Calculated properties

Calculations on ZnLiPO4 [I-4] with r²SCAN+rVV10 (remark: doubtful: it includes the strain energy of another functional's geometry) yield an E_f of -2.4 eV per atom.